First-principles data

formula, method, log10 of the contact resistivity in Ω cm²
sample 15 of silicon contacted by amorphous Ti₀.₅₀Si₀.₅₀ with the Si atom at site 4 of plane 2 (adjacent to 1 Ti and 4 Si) replaced by B, a tunnelling model on HSE06 with spin–orbit coupling, -9.07